Computed values

The (101) face of Ag1 Al8 [I4/mmm] (10.9 Å thin film) was studied in DFT (PBEsol), where its surface energy σ equals 1.14 J/m^2.
The (001) face of palladium phosphide sulfide [P2₁3] (8.7 Å thin film) was studied in DFT (r2SCAN), where its near-Fermi-level density of states (DOS, window half-width ≈ 0.2 eV) equals 0.419 states/eV per atom.